Simulation summary

According to HSE06, Au1 Cl2 I1 K1 Rb3 (Pm) has an average volume per atom of 41.1 Å³ per atom.